According to r²SCAN, MgIrSi<sub>2</sub> (space group Cmcm) has an ε<sub>1</sub> at 633 nm of 7.5 and an imaginary permittivity ε″ at 633 nm of 11.
According to r²SCAN+U, NaCr(CO3)(PO4) (space group P21) has a site-resolved magnetic moment (Cr) of 1.73 Bohr magnetons.
At the r²SCAN level, SrMgAgSi<sub>2</sub> (space group I-4m2) shows a main component V<sub>zz</sub> of the EFG tensor at Sr of 2.29 ×10²¹ V/m², a quadrupole asymmetry parameter for strontium of 0.00, a magnitude of the Sr quadrupole coupling constant of 16.9 MHz, a highest-frequency Sr NQR line of 2.81 MHz, a main component V<sub>zz</sub> of the EFG tensor at Mg of -0.87 ×10²¹ V/m² and a quadrupole asymmetry parameter for magnesium of 0.00.
At the r²SCAN+rVV10 level, RbLiReBr6 (space group P-31c) shows a nearest-neighbour Re–Br distance of 2.52 Å, a nearest-neighbour Li–Br distance of 2.69 Å and a nearest-neighbour Rb–Br distance of 3.37 Å.
At the r²SCAN+U level, Mn7FeO10Cl3 (space group Fm-3m) shows a first-order pressure coefficient of the electronic gap of 19.5 meV/GPa, a calculated change in band gap per unit volumetric strain of -2.64 eV, a calculated rate of change of the minimum vertical gap with the natural logarithm of volume of -2.72 eV, a fractional change in magnetic moment per fractional change in volume of 0.23 and a bulk modulus of 136 GPa.
At the r²SCAN level, Sc<sub>3</sub>CuAl<sub>3</sub>Si<sub>2</sub> (space group P-62m) shows a magnitude of the Cu quadrupole coupling constant of 8.40 MHz, a highest-frequency Cu NQR line of 4.20 MHz, a main component V<sub>zz</sub> of the EFG tensor at Al of -0.56 ×10²¹ V/m², a quadrupole asymmetry parameter for aluminum of 0.66, a magnitude of the Al quadrupole coupling constant of 1.98 MHz and a highest-frequency Al NQR line of 0.553 MHz.
At the r²SCAN level, La2NiPdGe4 (space group Amm2) (remark: metallic, and in good metals electrons carry most of the heat) shows a K/G of 2.08, a longitudinal sound velocity v<sub>L</sub> of 4.63 km/s, a speed of sound (transverse waves) of 2.51 km/s, an average elastic wave velocity v<sub>m</sub> of 2.80 km/s, a θ<sub>Debye</sub> of 306 K and a minimum lattice thermal conductivity κ<sub>min</sub> of 0.72 W/(m K).
At the r²SCAN+rVV10 level, Pb<sub>4</sub>As<sub>2</sub>S<sub>6</sub>ICl (space group Pmn2<sub>1</sub>) shows a mean atomic volume of 26.0 Å3/atom.